[r2SCAN+rVV10] Au₂RuBr₆ [R-3, No. 148]: lowest ω_opt(Γ) (< 0 if imaginary) = -43.80 cm^-1
[WC] Cu₂GeS₂Se [Imm2, No. 44], (001) plane strained biaxially by +1%, remaining dimensions unchanged: density of electronic states g(E) within roughly 0.2 eV on either side of the Fermi level = 0.072 states/eV per atom
[SCAN] BaHfSb₂ [R-3m, No. 166], in the unit cell of BaHfAs₂: density of electronic states g(E) within roughly 0.2 eV on either side of the Fermi level = 0.209 states/eV per atom, Fermi velocity averaged over the Fermi surface = 7.093 10⁵ m/s
[WC] RuAg₃ [P-6m2, No. 187]: density of electronic states g(E) within roughly 0.2 eV on either side of the Fermi level = 0.764 states/eV per atom, spin polarisation near the Fermi level = 3.52 %
[DFT-PBEsol] AgYS₂ [I4₁/amd, No. 141]: orientationally averaged effective hole mass (harmonic average) = 0.424 m0
[DFT-PBEsol] ordered AlP₀.₅As₀.₅ [Pmc2₁, No. 26]: volume = 21.7 Å³ per atom
[OFR2] Nb₃Au₂ [I4/mmm, No. 139], +3% [100] uniaxial strain, lateral dimensions fixed: density of electronic states g(E) within roughly 0.2 eV on either side of the Fermi level = 0.684 states/eV per atom, elastic strain energy = 11.55 meV/atom, σ_uniaxial (tensile > 0) = 7.054 GPa
[DFT (LDA)] Sr₂BN₂Cl [R-3m, No. 166] (remark: doubtful): orientationally averaged effective hole mass (harmonic average) = 3.457 m0
[DFT-PBEsol] ZrTaC [P21/m] (remark: without LO-TO splitting): maximum zone-center phonon frequency (no LO-TO splitting) = 631 cm^-1
[MACE-MPA-0 (machine-learned potential)] CaZnAg4 [F-43m]: Hill shear modulus = 14.51 GPa, VRH Young's modulus = 40.23 GPa, elastic constant C11 = 74.74 GPa, elastic constant C12 = 51.52 GPa, elastic constant C44 = 16.83 GPa, ν_VRH = 0.387
[DFT-HSE06] H₄NF [P-43m, No. 215], +3% [110]/[001] shear strain: lowest ω_opt(Γ) (< 0 if imaginary) = 200.0 cm^-1
[DFT-PBEsol] SrO₂ [C2/c, No. 15], -2.25% isotropic strain within the (001) plane: lowest ω_opt(Γ) (< 0 if imaginary) = 106.9 cm^-1
[DFT (LDA)] InCuSe2 [R-3m]: calculated energy gap = 0.00 eV [experiment: InCuSe2 (chalcopyrite, I-42d): band gap 1.02 eV (300 K)]
[optB88-vdW] Pd2Tl3 [P-3m1]: volume = 23.5 Å³ per atom
[DFT-PBEsol] LaPdTe [P-6m2]: lowest ω_opt(Γ) (< 0 if imaginary) = 38.77 cm^-1
[MN12-L] B2NP [P3m1] (remark: doubtful: the gap is so narrow that the bands may be inverted): average electron effective mass = 0.39 m0